Simulation summary

crystal & space group & case & functional & result \\
\hline
ordered Hf$_{0.5}$Zr$_{0.5}$O$_{2}$ & Pc & pair made of scandium incorporated on the hafnium sublattice and titanium incorporated on the hafnium sublattice, polar orthorhombic phase, Hf and Zr in alternate (001) planes, charge -1, atom: Sc with 7 O at 2.05 to 2.34 Å, part of the defect & r2SCAN meta-GGA & Bader charge of Sc (ground state) 2.12 e \\
cubic Cu (copper) & Fm-3m & scandium diffusion via vacancies, on Cu's site, paired with a vacancy of Cu & r2SCAN meta-GGA & Bader charge of Sc (at the transition state) 1.55 e; magnetic moment of Sc (at the transition state) 0 μB; relaxation volume (at the transition state) 6.8 Å³; shortest Sc-Cu distance (at the transition state) 2.55 Å \\